Formula	Space group	Case	Functional	Remark	Result	measured
BaPbTi2O6	I4mm	-	DFT-PBEsol	-	heat of formation -2.77 eV/atom	-
Cu2InGaSe4	I-4	+4.5% uniaxial strain along [001]	DFT-PBEsol	-	strain energy 6.426 meV/atom; σ_uniaxial (tensile > 0) 2.153 GPa	-
InGaPAs	P-4m2, No. 115	-	DFT-PBEsol	-	unit-cell edge length a 4.068 Å; c-axis lattice parameter 11.58 Å; density ρ 5.033 g/cm³; average nearest-neighbor distance 2.468 Å; smallest first-neighbour distance of gallium 2.403 Å; longest Ga bond length in the first coordination shell 2.463 Å	-
hexagonal GeO2	-	-	DFT-PBEsol	-	unit-cell edge length a 4.987 Å; c-axis lattice parameter 5.691 Å; density ρ 4.253 g/cm³	a = 4.972, c = 5.684 Å (trigonal, C8 type), density 4.228 g/cm³ (α-quartz type, 298 K)
AgAl5	C2/m, No. 12	-	LDA (VWN)	-	DOS near EF (about ±0.2 eV) 0.344 states/eV per atom	-
Mg5S2Se2Te	Imm2, No. 44	-	SevenNet-l3i5 (machine-learned potential)	-	heat of formation -1.22 eV/atom	-
RuCoNiSi6	P3m1, No. 156	+2% [11-20] uniaxial strain, lateral dimensions fixed	DFT-PBE	-	average nearest-neighbor distance 2.347 Å; smallest first-neighbour distance of ruthenium 2.407 Å; longest Ru bond length in the first coordination shell 2.516 Å	-
Ru5Cu2Al7	P4/mmm, No. 123	(001) plane strained biaxially by +2.4%	DFT (r2SCAN)	doubtful	strain energy 16.38 meV/atom	-
SeS2	C2, No. 5	(010) plane strained biaxially by +2%	PBE+D3(BJ)	-	strain energy 3.739 meV/atom; average in-plane stress (σxx + σyy)/2 (tensile > 0) 1.250 GPa	-
BaMgF2Br2	Cm, No. 8	at the lattice parameters of BaMgF2Cl2	DFT (r2SCAN)	-	computed E_gap 4.60 eV	-
RuAl2	I4/mmm	-	DFT-PBEsol	-	incompressibility 179 GPa	-
Hg2SSe	Cm, No. 8	(001) plane strained biaxially by +1.2%	DFT (LDA)	-	V/N 26.6 A^3/atom	-